{"compound": "rhombohedral Co₃PdSi₈", "space_group": "#166", "system": "external pressure of 7.5 GPa", "method": "SevenNet-0 (machine-learned potential)", "atomic volume [Å3/atom]": 13.1}
{"compound": "hexagonal InCu₄Ge", "space_group": "#187", "method": "GGA-PBE", "atomic volume [Å3/atom]": 14.8}